4H-SiC [P6_3mc, No. 186], silicon-site boron, polytype: 4H, defect charge: 0, total spin: 1/2, Si site: hexagonal, approx. defect point group: Cs / DD-PBE0 on HSE06 geometries / sum of B atomic spin populations: 0.03 electrons / sum of C atomic spin populations: 0.91 electrons / sum of Si atomic spin populations: 0.07 electrons
α-quartz SiO2 [P3221], B on Si's site next to N on O's site, charge -1, spin 1/2, about C1 symmetry / r2SCAN on HSE06 geometries / sum of B atomic spin populations: -0.01 electrons / sum of N atomic spin populations: 0.86 electrons / sum of O atomic spin populations: 0.12 electrons / sum of Si atomic spin populations: 0.02 electrons